First-principles data

[PBE0-D3(BJ)] gas-phase reaction Al(iPr-amd)I2 → Al(CH3)I2 + CH3CH(CH3)NCNCH(CH3)CH3, iPr-amd: N,N'-diisopropylacetamidinate (remark: the same calculation in ωB97M-V missed its lab check on main-group barriers; the saddle lies below the separated products; a bond opens before this saddle, over an unknown barrier): activation entropy at 298 K and 1 bar (one step) = 12 J/(mol K)
[transition-state theory on r2SCAN+rVV10] β-Si₃N₄(0001) surface with 6.0 NH₂ groups and 6.0 NH groups per nm², etch step (*N)SiF3 + FNO(g) → *N(NO) + SiF4(g) (FNO breaking the last Si-N back bond; once the site has reacted with 2 HF), simulation box with 1.50 nm² in-plane area (remark: this method missed its lab check on barriers; a lower path may exist): log10 of the rate of crossing the barrier in s⁻¹ (from the gas at 1 Torr, per free site, 25 °C) = 1.9, log10 of the rate of crossing the barrier in s⁻¹ (from the gas at 1 Torr, per free site, 250 °C) = 1.3, log10 of the rate of crossing the barrier in s⁻¹ (from the gas at 1 Torr, per free site, 600 °C) = 1.2, log10 of the rate constant of crossing the barrier in s⁻¹ (from the adsorbed state, 25 °C) = 3.7, log10 of the rate constant of crossing the barrier in s⁻¹ (from the adsorbed state, 250 °C) = 7.0, log10 of the rate constant of crossing the barrier in s⁻¹ (from the adsorbed state, 600 °C) = 8.8
[r²SCAN] tetragonal MoSi₂ (space group I4/mmm, No. 139), cleavage along a (001) plane doped with Ni at Mo sites, C11b structure, 2.44 Ni per nm² or 1 per 4 primitive cells of the plane, neutral cell, cut between atomic planes 1.33 Å apart, with Si outermost on both sides, with Ni in the crystal before cleaving: Bader charge of Ni = -0.19 e, shortest Ni-Si distance = 2.571 Å, expansion normal to the sheet = -0.04 Å
[HSE06] 2H-AlN, sulfur–titanium complex (S(N)–Ti(Al)), most stable configuration of each charge state (remark: not checked against measurements): change in formation energy at a hydrostatic volume change of -1.5% (charge 0) = 344 meV, change in formation energy at a hydrostatic volume change of +1.5% (charge 0) = -336 meV, change in formation energy at -2% biaxial strain in the (001) plane (charge 0) = 780 meV, change in formation energy at +2% biaxial strain in the (001) plane (charge 0) = -770 meV, change in formation energy at -1% strain under uniaxial stress along [100] in the most favourable orientation (charge 0) = 135 meV, change in formation energy at +1% strain under uniaxial stress along [100] in the most favourable orientation (charge 0) = -141 meV
[rev-vdW-DF2 with HSE06 band edges] C-type La₂O₃, tungsten in an interstitial position (Wᵢ), Δμi = 0 for all elements, relative to the elemental phases (remark: a lower state may be missing; not checked against measurements): formation energy with Fermi level in mid gap = 3.27 eV, most stable charge with Fermi level in mid gap = 3 e
[r2SCAN+rVV10] silicon-rich a-SiN:H ([H] = 13 at.%, cell composition Si₅₂N₅₆H₁₆), one Ar atom, at rest in the lowest-energy site of one cell, centered 2.22 Å from the nearest atom of the pristine glass, shortest contact Ar–H 2.39 Å (remark: the glass is a bond-switching model): harmonic wavenumber of the guest with the glass held still (highest mode) = 160 cm-1, harmonic wavenumber of the guest with the glass held still (2nd highest mode) = 120 cm-1, harmonic wavenumber of the guest with the glass held still (3rd highest mode) = 90 cm-1
[RPBE at r2SCAN's lattice] θ-Al₂O₃ (space group C2/m, No. 12), silicon–silicon complex (Si(Al)–Si(Al)), charge -2, Cs symmetry, local vibrational mode: the only one, mainly a stretch of O-Si (remark: its lab check passed, but had no case like this; may lie within the host's longitudinal optical band): harmonic wavenumber = 983 cm-1
[HSE06] monoclinic HfO₂ (space group P2₁/c, No. 14), scandium–vacancy complex (Sc(Hf)–V(O)), most stable configuration of each charge state (remark: the supercell may bias an open shell's anisotropy; its two charges lie on unlike sites or axes; not checked against measurements): transition level above the valence band top at a hydrostatic volume change of -1.5% (0/-1) = 4.548 eV, transition level above the valence band top at a hydrostatic volume change of +1.5% (0/-1) = 4.515 eV, transition level above the valence band top at -2% biaxial strain in the (001) plane (0/-1) = 4.662 eV, transition level above the valence band top at +2% biaxial strain in the (001) plane (0/-1) = 4.434 eV, transition level above the valence band top at -1% strain under uniaxial stress along [100] (0/-1) = 4.570 eV, transition level above the valence band top at +1% strain under uniaxial stress along [100] (0/-1) = 4.491 eV
[rev-vdW-DF2] reaction Rh(hfac)(CO)2* → Rh(CO)2* + hfac* on Rh(211) precovered with 4.5 Si per nm², 1.78 nm² cell, hfac: hexafluoroacetylacetonate (remark: this method missed its lab check on clean surfaces' barriers; DFT didn't follow the whole path; it binds differently on the clean surface; the clean surface's value is doubtful): energy of the transition state less that on the clean surface, both relative to the gas = 0.42 eV
[r2SCAN+rVV10] diamond(111), with one H on each top C atom, after replacing 13.7 H per nm² by F, periodic surface cell, 0.88 nm² in area: number of broken back bonds in the cell = 0
[DD-RSH-CAM] zinc-blende GaSb (space group F-43m, No. 216), rhodium incorporated on the gallium sublattice (Rh(Ga)) (remark: an unsure finite-size correction; a lower state may be missing; unreliable, as a larger cell changes the relaxation energy greatly): relaxation energy (electron capture at charge 0) = 0.14 eV, mean phonon energy (electron capture at charge 0) = 17 meV
[RPBE on r2SCAN geometries] ZrN (space group Fm-3m), Bi migration by the vacancy mechanism, on Zr's site, paired with a vacancy of Zr (remark: not checked against measurements; activation energies built on it missed their lab check): migration barrier (in all three dimensions) = 3.95 eV, top of the highest hop in which the guest moves (above the lowest guest-vacancy pair) = 1.92 eV